orthorhombic RbTe (space group Pbam, no. 55) by r2SCAN+rVV10 => ΔE_f -1.0 eV atom⁻¹
Hf2Zr (space group P-62m) by DFT-r2SCAN => ΔE_f 0.0 eV atom⁻¹
cubic sodium selenoantimonate by HSEsol => ΔE_f -0.8 eV atom⁻¹
orthorhombic BaCd2O3 (space group Pmmn, no. 59) by DFT-r2SCAN => ΔE_f -1.8 eV atom⁻¹
tetragonal LiMnS2 (space group I-42d, no. 122) by DFT-r2SCAN => ΔE_f -1.0 eV atom⁻¹
Hg4CdO5 (space group C2) by r2SCAN+rVV10 => ΔE_f -0.6 eV atom⁻¹
rhombohedral Mn2V3O8 (space group R-3m, no. 166) by DFT-r2SCAN => ΔE_f -2.4 eV atom⁻¹
tetragonal Ti2CoB2 (space group P4/mbm, no. 127) by DFT-r2SCAN => ΔE_f -0.8 eV atom⁻¹
tetragonal LaOsB (space group P4/nmm, no. 129) by DFT-PBE => ΔE_f -0.3 eV atom⁻¹
tetragonal Tm5AuN3 (space group P4/mmm, no. 123) by DFT-r2SCAN => ΔE_f -1.6 eV atom⁻¹
tetragonal YSc2SbO4 (space group P4/mmm, no. 123) by DFT-PBE => ΔE_f -2.8 eV atom⁻¹
monoclinic Cd2FeO4 (space group C2/c, no. 15) by r2SCAN+U => ΔE_f -1.3 eV atom⁻¹